Simulation summary

HSE06-D3(BJ)//r2SCAN+rVV10 gives the etch step (*N)3SiF + CH3F(g) → (*N)2SiF2 + *N(CH3) (CH3F breaking the Si-N back bond) on non-crystalline Si3N4 with areal densities of 4.3 fluorine atoms/nm² and 4.3 NH groups/nm² (at the Si that starts bonded to F at 1.58, N at 1.73, N at 1.77 and N at 1.80 Å, whose 1.80 Å bond breaks, 1.16 nm² cell) (remark: one patch of a glass that a learned potential made; one site of one small amorphous model; the surface is metastable, as it has a lower form) a computed gap of the thin slab with its surface states (before the step) of 4.97 eV, a highest occupied level of the slab (before the step, relative to vacuum) of -6.93 eV and a lowest unoccupied level of the slab (before the step, relative to vacuum) of -1.96 eV.
HSE06-D3(BJ)//r2SCAN+rVV10 gives the reaction O-In(NMe2)2* + NH3 → O-In(NH2)(NMe2)* + HNMe2 (co-reactant's ligand exchange; following O-H* + In(NMe2)3 → O-In(NMe2)2* + HNMe2; the grafted In is bonded to one O and one OH of the surface) on α-cristobalite SiO2(101) surface with 4.9 single silanol groups/nm² (1.63 nm² cell) (remark: the starting surface has a lower form) a computed gap of the thin slab with its surface states (before the step) of 4.72 eV, a highest occupied level of the slab (before the step, relative to vacuum) of -6.25 eV, a lowest unoccupied level of the slab (before the step, relative to vacuum) of -1.54 eV, a computed gap of the thin slab with its surface states (after the step, with any gaseous product gone) of 3.91 eV, a highest occupied level of the slab (after the step, with any gaseous product gone, relative to vacuum) of -5.77 eV and a lowest unoccupied level of the slab (after the step, with any gaseous product gone, relative to vacuum) of -1.86 eV.
HSE06-D3(BJ)//r2SCAN+rVV10 gives the etch step (*Ge)(*Si)(*SiCl)GeCl + H(g) → (*Ge)(*SiCl)GeHCl + *Si• (H• breaking the Ge-Si back bond, from the Ge side) on (100)-oriented Si0.5Ge0.5 with a 2×1 surface whose dimer atoms each carry one Cl (at a site with one Ge that starts bonded to Cl at 2.16, Si at 2.41, Si at 2.47 and Ge at 2.44 Å, whose 2.41 Å bond breaks, 1.22 nm² cell) (remark: its k-points omit Γ, so the gap may be too wide; one random arrangement of the alloy) a computed gap of the thin slab with its surface states (before the step) of 1.89 eV, a highest occupied level of the slab (before the step, relative to vacuum) of -6.59 eV and a lowest unoccupied level of the slab (before the step, relative to vacuum) of -4.70 eV.
r2SCAN+rVV10 predicts that the etch step F2(g) → 2 F (each on 1 Ge) (F2 breaking its F-F bond) on bare Ge(111), with adatoms and rest atoms (2×2) (1.66 nm² cell) (remark: its k-points omit Γ, so the gap may be too wide) has a computed gap of the thin slab with its surface states (before the step) of 0.59 eV and a computed gap of the thin slab with its surface states (with the products adsorbed) of 0.53 eV.
HSE06-D3(BJ)//r2SCAN+rVV10 predicts that the etch step *Ga + *NH + HCl(g) + H2O(g) → *Ga-Cl + *NH-H + H2O(g) (HCl splitting its H-Cl bond over Ga and NH, with H2O as the proton's relay) on GaN(10-10), with one NH2 on each top Ga and one H on each top N (0.99 nm² cell) has a computed gap of the thin slab with its surface states (before the step) of 3.57 eV, a highest occupied level of the slab (before the step, relative to vacuum) of -5.74 eV, a lowest unoccupied level of the slab (before the step, relative to vacuum) of -2.17 eV, a computed gap of the thin slab with its surface states (after the step, with any gaseous product gone) of 3.58 eV, a highest occupied level of the slab (after the step, with any gaseous product gone, relative to vacuum) of -6.32 eV and a lowest unoccupied level of the slab (after the step, with any gaseous product gone, relative to vacuum) of -2.74 eV.
HSE06-D3(BJ)//r2SCAN+rVV10 gives the etch step (*Si)2(*SiH)Si• + CF3I(g) → (*Si)2(*SiH)SiI + CF3(g) (the dangling bond taking I from CF3I) on silicon (100) surface in the 2×1 reconstruction with one hydrogen atom at each end of every dimer (1.18 nm² cell) (remark: its k-points omit Γ, so the gap may be too wide) a computed gap of the thin slab with its surface states (before the step) of 1.47 eV, a highest occupied level of the slab (before the step, relative to vacuum) of -5.29 eV, a lowest unoccupied level of the slab (before the step, relative to vacuum) of -3.82 eV, a computed gap of the thin slab with its surface states (after the step, with any gaseous product gone) of 2.11 eV, a highest occupied level of the slab (after the step, with any gaseous product gone, relative to vacuum) of -5.70 eV and a lowest unoccupied level of the slab (after the step, with any gaseous product gone, relative to vacuum) of -3.59 eV.
HSE06-D3(BJ)//r2SCAN+rVV10 predicts that the etch step *Al + *OH + HBr(g) → *Al-Br + H2O(g) (HBr turning OH into H2O) on hydroxylated (0001) surface of α-Al2O3, with terminal and bridging OH at 5.1 and 5.1 nm⁻² respectively (1.37 nm² cell) has a computed gap of the thin slab with its surface states (before the step) of 6.73 eV, a highest occupied level of the slab (before the step, relative to vacuum) of -8.36 eV and a lowest unoccupied level of the slab (before the step, relative to vacuum) of -1.63 eV.
HSE06-D3(BJ)//r2SCAN+rVV10 predicts that the reaction O-H* + GeBr4 → O-GeBr3* + HBr (first ligand exchange) on monoclinic HfO2(-111) bearing 2.3 terminal OH and 2.3 bridging OH per nm² (hydroxylated) (1.31 nm² cell) (remark: other bonds change too) has a computed gap of the thin slab with its surface states (after the step, with any gaseous product gone) of 4.68 eV, a highest occupied level of the slab (after the step, with any gaseous product gone, relative to vacuum) of -7.82 eV and a lowest unoccupied level of the slab (after the step, with any gaseous product gone, relative to vacuum) of -3.14 eV.
HSE06-D3(BJ)//r2SCAN+rVV10 gives the etch step (*NH)2(*O)Si(OH) + H2O(g) + H2O(g) → (*NH)2Si(OH)2 + *OH + H2O(g) (H2O breaking the Si-O back bond, with a second H2O as the proton's relay) on amorphous Si2N2O surface bearing 1.7 NH2 groups, 3.4 OH groups and 3.4 NH groups per square nanometer (at the Si that starts bonded to O at 1.62, O at 1.66, N at 1.70 and N at 1.73 Å, whose 1.66 Å bond breaks, 1.18 nm² cell) (remark: one patch of a glass that a learned potential made; one site of one small amorphous model; the surface is metastable, as it has a lower form) a computed gap of the thin slab with its surface states (before the step) of 5.19 eV, a highest occupied level of the slab (before the step, relative to vacuum) of -6.25 eV, a lowest unoccupied level of the slab (before the step, relative to vacuum) of -1.06 eV and a computed gap of the thin slab with its surface states (at the transition state) of 4.80 eV.
r2SCAN+rVV10 gives the reaction H2(g) + Cl* → H* + HCl(g) (exchange with a surface group; the molecule's H atom bonds to the surface group's Cl atom, and the rest of the molecule stays on the surface) at a surface Ga atom on otherwise uncovered GaP(110) (a neighbouring P bears H, 1.25 nm² cell) (remark: its k-points omit Γ, so the gap may be too wide) a computed gap of the thin slab with its surface states (before the step) of 1.91 eV and a computed gap of the thin slab with its surface states (after the step, with any gaseous product gone) of 1.93 eV.
HSE06-D3(BJ)//r2SCAN+rVV10 gives the etch step *Ga + *AsH2 + HCl(g) → *Ga-Cl + AsH3(g) (HCl turning AsH2 into AsH3, with its Cl going to Ga; once the site has reacted with 2 HCl) on (110) face of In0.5Ga0.5As with no preadsorbed species (1.46 nm² cell) (remark: its k-points omit Γ, so the gap may be too wide; the alloy is an ordered stand-in) a computed gap of the thin slab with its surface states (before the step) of 1.99 eV, a highest occupied level of the slab (before the step, relative to vacuum) of -5.89 eV, a lowest unoccupied level of the slab (before the step, relative to vacuum) of -3.89 eV, a computed gap of the thin slab with its surface states (at the transition state) of 1.87 eV, a computed gap of the thin slab with its surface states (after the step, with any gaseous product gone) of 2.02 eV and a highest occupied level of the slab (after the step, with any gaseous product gone, relative to vacuum) of -6.17 eV.